Simulation summary

Within vdW-DF2, bis(cyclopentadienyl)magnesium adsorbed on a bare Pd(111) slab (coverage 0.95 per nm², reacted: split into MgC5H5 (on Pd) and C5H5 (on Pd), 5 Mg-C bonds opened) is found to have a shortest bond length between an Mg atom of the adsorbate and an Pd atom of the surface of 2.68 Å.